First-principles data

When the etch step (*N)SiF3 + H2(g) → *NH + SiHF3(g) (H2 breaking the last Si-N back bond; once the site has reacted with 2 HF; the site also has a dative bond) on NH₂/NH-terminated β-Si₃N₄(0001) (6.0 NH₂/nm², 6.0 NH/nm²) (cell area 1.50 nm²) is calculated with r2SCAN+rVV10 (remark: the reference surface relaxed to a lower form), the highest occupied level of the slab (before the step, relative to vacuum) is -4.98 eV, the lowest unoccupied level of the slab (before the step, relative to vacuum) is -0.92 eV and the change in the cell's outward dipole (at the transition state, from the surface before the step) is -0.33 e Å.